first intermediate in the cleavage of the Al–N bond of the AlN cluster model Al(OH)2(H2O)-NHAl(OH)2(H2O) by HF2⁻ in water, 3 further explicit waters, etchant at 1 mol/L, a path on which the metal first binds the new group; at this point: with the bond whole and a new group other than water on the metal by ωB97M-V/SMD//B3LYP-D4 → Al-N Wiberg bond order (bond to the leaving group) 0.47, IAO net charge q(Al) of the central atom 1.59 e, leaving-nitrogen IAO charge -1.06 e, WBI of the newly formed Al–F bond 0.57
O vacancy with added N near the amorphous HfO2/amorphous InGa3Zn2O8 interface, 0.1 Å into the amorphous HfO2 from interface 2 by HISS (remark: one site in one model; the defect moves or rebonds away from this site; a lower structure may be missing; includes a wider rearrangement of the stack; its depth differs with its charge; not checked against measurements) → ΔE of the passivation reaction with N2 molecules as reference, E_F = midgap of a-InGa3Zn2O8 (ΔE < 0 exothermic) 1.69 eV, energy change on passivation from NH3, evolving 3/2 H2, with the Fermi level at midgap of amorphous InGa3Zn2O8 (exothermic < 0) 2.92 eV
the gas-phase dissociation MoO2Cl(OMe)⁻ → MoOCl(OMe)⁻ + O by ωB97M-V//ωB97X-D3(BJ) (remark: not checked against measurements; unsure, as CCSD(T) disagrees) → fragmentation energy at 0 K 6.52 eV
clean Mo(110) surface, reaction Ru(EtCp)2 → C14H17Ru* + H* (by C-H scission; Ru(EtCp)2 = bis(ethylcyclopentadienyl)ruthenium) at a full inhibitor layer of acetylacetone (enol) (bound by Hacac → C5H7O2* + ½ H2; 3.3 per nm²), 1.54 nm² cell by rev-vdW-DF2//r2SCAN+rVV10 (remark: not checked against measurements) → saddle-point energy relative to the isolated reactants 2.15 eV, energy barrier with respect to the adsorbed state 2.72 eV, inhibitor-induced shift in transition-state energy (inhibited minus uninhibited surface, each at its best site) 4.84 eV, ΔE_rxn (separated reactants → adsorbed products) 1.38 eV